Calculated properties

compound & symmetry & system & theory & result \\
\hline
LiOH & R3m & -4.5% strain along the [0001] axis, no transverse cell relaxation & PBEsol & calculated direct gap E$_g$,dir 4.884 eV \\
calcium cadmium fluoride (CaCdF$_4$) & P4/mmm & same cell size and shape as CaMgF$_4$ & PBE & average nearest-neighbour interatomic distance 2.276 angstrom; mean distance between the cadmium site and the 8 closest atoms 2.285 angstrom \\
tungsten molybdenum oxide (W$_2$MoO$_9$) & Cmmm & -3% biaxial strain parallel to (001) & PBEsol & elastic strain energy 42.21 meV/atom; average in-plane stress (σ$_{xx}$ + σ$_{yy}$)/2 (tensile > 0) -15.40 GPa \\
ordered Sn$_{0.25}$Ge$_{0.375}$Si$_{0.375}$ & Pm & -1.2% biaxial strain parallel to (001) & PBE & average volume per atom 24.9 Å3/atom \\
γ′-Fe4C & Pm-3m & - & PBE & elastic tensor component C$_{44}$ 26.64 GPa; highest spin magnetic moment among all atomic sites 3.036 μ_B \\
WNbS2Se2 & P3m1 & - & rev-vdW-DF2 & average volume per atom 19.9 Å3/atom \\
intermetallic Ti$_2$Au$_3$In$_3$ & Amm2 & - & PBEsol & calculated bandgap 0.00 eV \\
GeHfO4 & P21 & - & r2SCAN & calculated direct gap E$_g$,dir 5.128 eV \\